Calculations on O_i in the Mo(110)-electrode/amorphous Al₂O₃/Mo(110)-electrode stack with 6.2 nm⁻² of excess O (N = 8.9×10¹³ cm⁻², 1.4 Å from the electrode's outermost plane at interface 1) with HSE06 (remark: one site in one model; the defect moves or rebonds away from this site) yield a Bader electrons gained by the electrode from the defect of -1.02 and a q_B(O), the net Bader charge of -1.38 e.
With harmonic transition-state theory on rev-vdW-DF2, we obtain for *SiH₄ → *SiH₃ + *H on Rh(111) predosed with chlorine to 4.0 atoms nm⁻² (slab cell with a surface area of 1.01 nm²) (remark: this method missed its lab check on clean surfaces' barriers; an adsorbed state may be short-lived; no saddle was found on the path; further bonds break past the saddle) a log₁₀(k_−1/s⁻¹), reverse step, per site with θ = 1 for each reacting adsorbate, T = 300 °C of -1.8.
Calculations on CHNH₂(ads) → CNH₂(ads) + H(ads) on Al-terminated γ-TiAl(110) with r²SCAN+rVV10//rev-vdW-DF2 (remark: not checked against measurements; the slab's lower magnetic state isn't used) yield a ΔE_r (each adsorbed species calculated separately) of -0.71 eV.
With transition-state theory on PBE0-D3(BJ), we obtain for the gas-phase reaction Ti(NMe2)3(OEt) → TiH(NMe2)3 + MeCHO (remark: not checked against measurements; the saddle lies below the separated products) a log10 k∞ (s⁻¹) at 200 °C of -12.3, a log10 k∞ (s⁻¹) at 300 °C of -7.9 and a log10 k∞ (s⁻¹) at 400 °C of -4.7.
With transition-state theory on r²SCAN-D4//PBE0-D3(BJ), we obtain for the gas-phase reaction TaF4(NHtBu) → TaF4(NH2) + Me2C=CH2 (remark: not checked against measurements) a log10 k∞ (s⁻¹) at 200 °C of -8.9, a log10 k∞ (s⁻¹) at 300 °C of -4.8 and a log10 k∞ (s⁻¹) at 400 °C of -1.9.
With r²SCAN+SOC + Boltzmann transport with a constant mean free path, we obtain for HfSb in P213 (r2SCAN structure) (remark: not checked against measurements) a transverse orbital magnetoresistance Δρ/ρ at Bλ = 100 T nm (averaged over three axes) of 1.5 %, a transverse orbital magnetoresistance Δρ/ρ at Bλ = 1000 T nm (averaged over three axes) of 33 %, an orbital Δρ_∥/ρ_0 averaged over three axes at Bℓ = 100 T·nm of 0.20 % and an orbital Δρ_∥/ρ_0 averaged over three axes at Bℓ = 1000 T·nm of 3.3 %.
Calculations on the first intermediate in the aqueous cleavage of the Sn-O bond of Sn(CH3)(OH)2-OSn(OH)2CH3 (a cluster model of a tin-oxo resist) by H2O2 (keeping its O-O bond) (3 further explicit waters, etchant at 1 mol/L, a path on which the metal first binds the new group; at this point: with the bond whole and a new group other than water on the metal) with B3LYP-D4/C-PCM yield a d(Sn–O) for the bond to the leaving group of 2.004 Å.
With binary-encounter-Bethe (BEB) theory on Hartree-Fock orbitals with an ωB97M-V threshold, we obtain for gaseous Pb(OH)3 (name: trihydroxolead) (remark: not checked against measurements; too low, as an outer core shell is left out) a 10 eV total electron ionisation (EI) cross-section of 0.0221 Å², a 12 eV total electron ionisation (EI) cross-section of 0.170 Å², a 15 eV total electron ionisation (EI) cross-section of 0.784 Å², a 20 eV total electron ionisation (EI) cross-section of 2.45 Å², a 30 eV total electron ionisation (EI) cross-section of 5.21 Å² and a 50 eV total electron ionisation (EI) cross-section of 7.70 Å².
With r²SCAN on r²SCAN+rVV10 geometries, we obtain for a surface O atom (bonded to 3 La, and to Hf of the adsorbate; 0.9 Å below the adsorbate-free surface's top heavy atom) beside the adsorbed product of the step O-H* + HfCl4 → O-HfCl3* + HCl on (0001) face of hexagonal-phase La₂O₃ after hydroxylation, with OH at an areal density of 10.0 nm⁻² (at a coverage of 0.83/nm²) (remark: one of several forms of this termination; the surface is metastable, as it has a lower form; the product may have lower forms; a little less sure, as it converged slowly) a Bader charge of O with the core hole (hole charge included) of -0.80 e.
With scalar-relativistic MP2, we obtain for an isolated pair of neutral P and Te atoms (lowest electronic state found, head-on collision, by centre-of-mass energy) (remark: not checked against measurements) a turning-point distance for a collision energy of 1 eV of 1.801 Å, a turning-point distance for a collision energy of 3 eV of 1.730 Å, a turning-point distance for a collision energy of 10 eV of 1.584 Å, a turning-point distance for a collision energy of 30 eV of 1.373 Å, a turning-point distance for a collision energy of 100 eV of 1.075 Å and a turning-point distance for a collision energy of 300 eV of 0.813 Å.
With one-shot HSE06 on r²SCAN+rVV10 orbitals and geometries, we obtain for a freestanding ZrO₂ membrane with (011) faces and 16 cation layers, derived from the monoclinic P21/c polymorph (no adsorbates) (remark: this method missed its lab check; the k-mesh can miss a band edge) an average bulk-referenced IP of the two surfaces of 7.01 eV.
With LAK on r²SCAN geometries, we obtain for an In atom (bonded to 6 O; 3.96 Å from the defect) at interstitial H (charge -1; as a hydroxyl; nearest metals Zn at 2.4 Å, In at 2.5 Å, Zn at 2.5 Å, Zn at 2.9 Å and Ga at 3.1 Å) in underdense amorphous InGaZnO₄ of density 4.75 g/cm³ (remark: such values missed their lab check, which had only other elements; a learned potential made the glass; metals trap two of the electrons, and in HSE06 such forms are almost never as stable as charge +1; the sign means little, as η is near 1) a C_Q(¹¹⁵In) of -196 MHz.
With r²SCAN+rVV10, we obtain for SiH2(NHtBu)2 adsorbed on hydroxylated anatase TiO2(001), with 4.7 terminal OH per nm² (coverage 0.39 per nm², intact) (remark: the real surface's reconstruction is left out; at best metastable, as a reacted form is lower in r2SCAN+rVV10) a surface distortion energy of 0.97 eV, an adsorbate deformation energy of 0.55 eV, an interaction energy of the deformed adsorbate and surface of -2.66 eV and a non-local dispersion part of the adsorption energy of -0.83 eV.
With ωB97M-V/SMD//B3LYP-D4, we obtain for the aqueous cleavage of the Si-Si bond of SiH(OH)-Si on an edge of a ten-atom cage cut from silicon and capped with H, as on a (100) face (a cluster model of silicon) by OH⁻ (3 further explicit waters, etchant at 1 mol/L, an alternative to the lowest path found, direct path with no adduct) (remark: this method missed its lab check) an overall free-energy barrier ΔG‡ (25 °C, largest climb from the reactants or any earlier minimum) of 63.8 kJ mol⁻¹.
Calculations on the aqueous half-reaction [Cu(SO4)2(H2O)4]²⁻ + e⁻ ⇌ [Cu(SO4)2]³⁻ + 4 H2O (ligand, in any protonation state: sulfate) with r²SCAN-D4/SMD//B3LYP-D4 with no outer waters and a literature proton hydration energy (remark: the same calculation in ωB97M-V/SMD missed its lab check; the method's mean absolute error on like measurements is 0.26 V) yield a standard redox potential (vs. SHE) of -0.29 V.
Calculations on the complex formed by an O vacancy and Mg replacing Ga (V_{O}–Mg_{Ga}) in monoclinic Ga₂O₃ (lowest-energy structure taken separately for each charge) with r2SCAN (remark: not checked against measurements) yield a V_rel (q = -1, E_F = VBM) of -0.3 Å^3, a defect relaxation volume in charge state -1 at E_F = E_CBM of -7.6 Å^3, a biaxial strain coefficient of the formation energy ((001) plane, tensile strain positive) in charge state -1, Fermi energy at the valence-band maximum of 50 meV/% and a formation energy change per unit tensile strain under [100] uniaxial stress, q = -1, E_F at the valence band maximum of -44 meV/%.
Calculations on the gas-phase ion-pair formation e⁻ + MgCp2 → MgCp⁺ + Cp⁻ + e⁻ with ωB97M-V//ωB97X-D3(BJ) (remark: not checked against measurements) yield a minimum energy thermochemically required for the reaction at 0 K of 8.18 eV.
With RPBE//rev-vdW-DF2, we obtain for the RuO(CH₃)F₃* + H* → RuOF₃* + CH₄* step on the (0001) surface of Ru (remark: this method puts whole depositions too far uphill) a ΔE_r (each adsorbed species calculated separately) of -0.59 eV.
With B2GP-PLYP-D3(BJ)//ωB97X-D3(BJ), we obtain for the gas-phase electron-impact dissociative ionization TaCl(NH₂) + e⁻ → Cl⁺ + Ta(NH₂) + 2e⁻ (remark: not checked against measurements; a ground state's spin is unsure; spin-contaminated) a minimum energy thermochemically required for the reaction at 0 K of 17.91 eV.
Calculations on the reaction C3H9Si* + H2 → C3H10Si + H* at a full inhibitor layer of (dimethylamino)trimethylsilane (bound by SiMe3(NMe2) + H* → SiC3H9* + C2H7N; 2.7 per nm²) on amorphous Al2O3 with 7.2 OH per nm² (1.11 nm² cell, gas at 10 Pa) with transition-state theory on rev-vdW-DF2//r²SCAN+rVV10 (remark: r2SCAN+rVV10 missed its lab check on layers' densities and losses; one patch of a glass that a learned potential made; the slab has a lower form; with estimated vibrations) yield a log10 of the rate constant from the adsorbed state in s⁻¹ at 250 °C of -13.0.
Calculations on the cyclopentadiene/Mo(110) adsorption system with rev-vdW-DF2 (remark: this method missed its lab check on binding energies) yield a free energy of adsorption with harmonic vibrational contributions at 200 °C and 10 Pa of -1.21 eV, a free energy of adsorption with harmonic vibrational contributions at 300 °C and 10 Pa of -0.93 eV and a free energy of adsorption with harmonic vibrational contributions at 400 °C and 10 Pa of -0.65 eV.
With RPBE on r²SCAN geometries, we obtain for solute W atoms in NiSi in Pnma, no. 62 (chemical potentials bounded by the elemental phases or spontaneous vacancy formation, competing compounds not considered) (remark: not checked against measurements) an equilibrium interstitial diffusion activation energy Q in the Ni-rich limit, measured from its lowest-energy site of 3.48 eV and an equilibrium interstitial diffusion activation energy Q in the Si-rich limit, measured from its lowest-energy site of 4.41 eV.
Calculations on an initially pristine α-quartz SiO₂(0001) siloxane surface in which 2.8 oxygen atoms per nm² have each been exchanged for 2 Cl (1.44 nm² slab cell) with rev-vdW-DF2//r²SCAN+rVV10 (remark: a rebuilt layer, which a real surface needn't reach) yield a change in the vacuum level from the unmodified surface, with potentials aligned deep in the slab of 0.03 eV.
With HSE06 on r²SCAN geometries, we obtain for an O atom (bonded to 3 Ga; 3.24 Å from the defect) at an O vacancy (charge 0; the missing O was bonded to 2 Ga and 1 Zn; nearest metals Ga at 1.5 Å, Ga at 1.7 Å, Zn at 2.2 Å, Ga at 3.2 Å and Ga at 3.3 Å) in a-GaZnO (Ga:Zn = 2:1) (remark: such values missed their lab check; a learned potential made the glass) a C_Q(¹⁷O) of 5.73 MHz.